Computed values

Crystal; Symmetry; System; Theory; Remark; Result
In-Zn-O in the amorphous phase (In:Zn at. ratio 1:5); -; "O atom (of a hydroxyl; neighbours Zn at 2.03 Å (which has 4 O), Zn at 2.04 Å (4 O), In at 2.42 Å (6 O); H at 1.001 Å; 1.0 Å from the defect) at interstitial H (charge -1; as a hydroxyl; nearest metals Zn at 2.4 Å, Zn at 2.4 Å, In at 2.6 Å, Zn at 2.7 Å and In at 2.9 Å)"; r2SCAN ΔSCF; "a learned potential made the glass; it may ionize in a larger cell; metals trap two of the electrons, and in HSE06 such forms are almost never as stable as charge +1; without the cell's charged background, about 0.2 eV higher per unit of positive charge"; XPS chemical shift ΔEb of the O 1s level relative to its mean in the defect-free film 1.01 eV
CHC(O)CCHCHC* → CCHCHCCO* + CH* on Pt(111); -; -; optB88-vdW//rev-vdW-DF2; the same calculation in rev-vdW-DF2 missed its lab check; transition-state energy relative to the adsorbed reactant 0.98 eV
Al2Sc; Fd-3m; freestanding 1.83 nm (100) film, 19 atomic planes, Al termination top and bottom, 300 K, I ∥ the more conductive in-plane <110> axis; PBEsol on rescaled r2SCAN geometries; not checked against measurements; "ballistic conductance per unit width at E − EF = -0.2 eV 9.65 G₀/nm; ballistic conductance per unit width at E − EF = -0.1 eV 9.27 G₀/nm; ballistic conductance per unit width at E − EF = +0.1 eV 8.15 G₀/nm; ballistic conductance per unit width at E − EF = +0.2 eV 8.05 G₀/nm"
dissociation of adsorbed Hf(CH2)(CH3) to adsorbed Hf(CH3) and CH2 on Si-terminated HfSi(210) (lattice constants b < c < a); -; -; optB88-vdW//rev-vdW-DF2; this method puts whole depositions too far uphill; energy of reaction with all species adsorbed separately 0.43 eV
adsorbed 4-atom Mo cluster on hydroxylated monoclinic-phase HfO2(-111) carrying 2.3 terminal and 2.3 bridging OH per nm²; -; most stable configuration found, no reaction with the surface; rev-vdW-DF2; "the same calculation in r2SCAN+rVV10 missed its lab check; the intact adatom is only metastable; rests on an intact structure that is metastable against reacting with the surface"; cluster binding energy per atom vs. separated adatoms on the surface (positive = bound) 2.27 eV
non-crystalline As2Se3; -; reaction As-As + HF → As-F + H-As of one molecule with one As-As bond, one 2.55 Å site chosen for a low transition-state energy, attacked As having 2 Se and 1 As nearest neighbours, leaving As having 2 Se and 1 As, at angles of 101° and 103° to the bond; r2SCAN+rVV10; "a learned potential made the glass; the highest of 3 saddles"; theoretical transition-state band gap at Γ 1.22 eV
otherwise adsorbate-free InAs(110) surface; -; reaction Cl* + H* → HCl(g) (recombinative desorption) at two top atoms that face each other across a trough (In-Cl and As-H), A = 1.57 nm² per surface cell; rev-vdW-DF2//r2SCAN+rVV10; r2SCAN+rVV10 missed its lab check on barriers; "Ea 0.42 eV; ΔE‡_rev (adsorbed products) 0.01 eV; overall energy barrier including desorption (largest rise from any state to a later one) 0.89 eV"
amorphous In-Zn oxide (In:Zn = 5:1); -; O atom (of those within 4 Å) whose 1s level changes most at an O vacancy (charge 0); r²SCAN; "such values missed their lab check; a learned potential made the glass; most sites may ionize in a larger cell; some sites aren't minima in HSE06; some sites include a lasting rearrangement of the glass"; "¹⁷O C_Q magnitude (mean of 21 sites) 2.98 MHz; smallest absolute ¹⁷O quadrupole coupling constant C_Q among 21 sites 0.65 MHz; maximum absolute nuclear quadrupole coupling constant C_Q of oxygen-17 among 21 sites 5.48 MHz; 1σ scatter of absolute ¹⁷O C_Q values over 21 sites 1.51 MHz; 3-site mean of the magnitude of C_Q = eQV_zz/h for O-17 bound to 2 In and 2 Zn 2.94 MHz; mean ¹⁷O abs(C_Q), 4 sites bonded to 3 In 4.54 MHz"
Ru(0001), with a quarter layer of O in hcp hollows (2×2); -; "C atom (bonded to 3 H and C; one of 2 alike) of intact adsorbed Hf(MeCp)2Me(OMe), coverage 0.57 per nm²"; PBEsol ΔSCF on r2SCAN+rVV10 geometries; "its lab check passed, but had no case like this; at best metastable, as a reacted form is lower"; C 1s BE (vs. EF, one-point calibration to experiment) 284.39 eV
4H-silicon carbide; P63mc; Sc_Si-Mg_Si associate, 4H phase, net charge +1, total spin 2, silicon h site and silicon k site, approximate point group Cs; r2SCAN on HSE06 geometries; "such values missed their lab check; the ground state is unsure; not corrected for spin contamination; values under 150 MHz may be the supercell's"; "DSS -397 MHz; magnitude of the zero-field splitting parameter E (spin-spin contribution only) 84 MHz"
reaction SiF4(g) + SiHCl3(g) → SiCl3SiF3(g) + HF(g); -; -; ωB97X-D3(BJ); -; "entropy of the singlet transition state relative to the separated reactants at 298 K and 1 bar -149.1 J/(mol K); ZPE correction to the singlet barrier height measured from the isolated reactants -6.1 kJ mol⁻¹"
zinc-blende InP; F-43m; Be on In's site next to a vacancy of P, charge +2, C3v symmetry, local vibrational mode: the 2nd highest of 4 found about its light atoms; r²SCAN; "the defect has a further local mode, which wasn't calculated; further local modes may be missing; less sure, as it changed much with one k-point; may lie within the host's longitudinal optical band"; "fraction of the mode's kinetic energy localized on the defect's Be atom 0.63; fraction of the mode's kinetic energy on a P atom 2.16 Å from the defect's Be atom (largest fraction among 3 such atoms) 0.08; 2nd largest fractional contribution to the mode kinetic energy among the 3 P neighbours 2.16 Å away from the Be of the defect 0.08; mode KE fraction on one P at 2.16 Å from defect Be (3rd highest of 3 values) 0.08; angle between ⟨111⟩ and the displacement of the defect Be atom 0 °"